- Ir [Fm-3m], solute W on the (111) surface, unreconstructed, with the B step (close-packed, with a triangular microfacet), on the vicinal (332) surface with terraces 12.5 Å wide, one W per 8.1 Å of step, with W attached to the step as an adatom: DFT (PBEsol) (remark: converged only to about 0.04 eV) change in the work function from the clean surface's -0.30 eV
- α-cristobalite SiO2(101) surface with 4.9 single silanol groups per nm², band of the O-H stretch of weakly hydrogen-bonded OH bonded to Ga and Si (one mode per cell) at the reacting site after the step O-SiMe3* + GaMe3 → O-GaMe2* + SiMe4 (earlier: SiMe3(NMe2) binds at O-H and loses NMe2 as HNMe2), computational cell 1.6 nm² in area: r²SCAN+rVV10 (remark: such values missed their lab check in r2SCAN+rVV10; the product may have lower forms) harmonic wavenumber 3599 cm-1, harmonic wavenumber with D in place of H 2622 cm-1
- wurtzite AlN [P63mc], Ca on Al's site next to Hf on Al's site, charge +1, spin 1/2, about C1 symmetry: r²SCAN on HSE06 geometries net spin on all the Al atoms -0.01 electrons, net spin on all the Ca atoms 0.05 electrons, net spin on all the Hf atoms 0.00 electrons, net spin on all the N atoms 0.96 electrons
- hydroxylated α-Al2O3(0001), with 15.3 bridging OH per nm², reaction O-H* + Co(iPr-amd)2 → O-Co(iPr-amd)* + HiPr-amd (first ligand exchange; iPr-amd = N,N'-diisopropylacetamidinato), 1.37 nm² cell: r²SCAN+rVV10 (remark: this method missed its lab check on barriers; the path ends above the lowest product, and the step's own rise may be far lower) overall barrier (largest rise from any state to a later one, desorption included) 1.18 eV